At the PBEsol on r2SCAN+rVV10 geometries level, a freestanding (001)-oriented monoclinic Hf₀.₅Zr₀.₅O₂ (P21/c) thin film with a thickness of 6 cation layers (alternating Hf/Zr layers, coverage of 3 H₂O per 27 Å² surface cell on each side) (remark: the same calculation in r2SCAN+rVV10 missed its lab check) shows a surface energy (mean of both faces, relative to the crystal and free H2O at 0 K) of -0.52 J/m² and an energy change from the bare film (per H2O taken up, negative if favorable) of -1.183 eV.
According to PBEsol on r2SCAN+rVV10 geometries, a freestanding (1̄01)-oriented monoclinic HfO₂ (P21/c) thin film with a thickness of 8 cation layers (each face with 1 O exchanged for NH per 35 Å²) (remark: not checked against measurements) has a surface energy (mean of both faces, relative to the crystal and free NH3 and H2O at 0 K) of 1.91 J/m², an energy relative to the bulk monoclinic (P21/c) phase and free NH3 and H2O at 0 K of 517.2 meV per cation and an energy change from the bare film (per O replaced by NH, taking up NH3 and giving off H2O, negative if favorable) of 0.900 eV.